According to r2SCAN+rVV10, LiThI4 (lithium thorium iodide) in P-1 (remark: the crystal is unstable) has a ΔE_rxn for decomposition yielding solid iodine of 1.69 eV per I atom.
According to r2SCAN+rVV10, Cs2PdI6 in I4/mmm (remark: the crystal is unstable) has a ΔE_rxn for decomposition yielding solid iodine of 0.16 eV per I atom.